Simulation summary

GGA-PBE run on Au5NiNd3 [No. 148] finished: formation energy = -0.64 eV per atom
GGA-PBEsol run on PtGeSSe [No. 99] finished: density = 8.907 g/cm³, mean distance to the nearest neighbour = 2.560 Å, lattice constant a = 3.708 Å, lattice constant c = 5.135 Å, mean distance from the Pt site to its 3 nearest neighbours = 2.586 Å
PW91 run on CsCl-type GaIr [No. 221] (remark: doubtful: differences from other cells or methods may come from unequal k-meshes, smearings or other settings) finished: longitudinal speed of sound in a polycrystal = 4.518 km/s, transverse speed of sound in a polycrystal = 2.046 km/s, elastic Debye temperature = 281.8 K
MACE-MPA-0 (machine-learned potential) run on SnSi4CGe4 [No. 160] finished: formation energy = 0.29 eV per atom
GGA-PBEsol run on Co3Rh [P-6m2] (remark: doubtful) finished: density of states within about 0.2 eV of the Fermi level = 1.095 states/eV per atom, spin polarisation near the Fermi level = -24.75 %
r²SCAN run on Zn4Mn [No. 229] (remark: not the ground state) finished: volume = 18.9 Å³ per atom
GGA-PBEsol run on cubic perovskite BaNbO3 [Pm-3m], -3% biaxial strain in the (001) plane finished: density of states within about 0.2 eV of the Fermi level = 0.230 states/eV per atom, energy relative to the unstrained cell = 33.88 meV/atom, mean in-plane stress, positive in tension = -14.17 GPa
BLYP run on HfSnPb2O6 [No. 123] finished: electron effective mass = 0.29 electron masses
r²SCAN run on Si2GeO6 [No. 5], +2.4% biaxial strain in the (001) plane finished: computed smallest direct gap = 5.608 eV
PBE+SOC run on PtTiSi2 [No. 47] finished: density of states within about 0.2 eV of the Fermi level = 0.545 states/eV per atom, mean Fermi velocity = 4.307 10⁵ m/s
GGA-PBE run on SbFeNi2O6 [R3], -1% biaxial strain in the (0001) plane (remark: doubtful) finished: density of states within about 0.2 eV of the Fermi level = 0.249 states/eV per atom, spin polarisation near the Fermi level = -99.07 %
PET-OMat-S (machine-learned potential) run on HgMgPBr [No. 160] (remark: without LO-TO splitting) finished: highest zone-center phonon = 351 cm⁻¹
GGA-PBE run on ZrRb4Se4 [No. 215] (remark: doubtful) finished: hole mass (harmonic mean over directions) = 5.165 m_e
GGA-PBE run on AsNbO4 [Cmcm] (remark: without LO-TO splitting) finished: highest zone-center phonon = 798 cm⁻¹
rSCAN run on VReS4, sheet finished: electron affinity = 4.71 eV
GGA-PBEsol run on AuTh [No. 63], +1.5% biaxial strain in the (001) plane, other dimensions held finished: computed band gap = 0.00 eV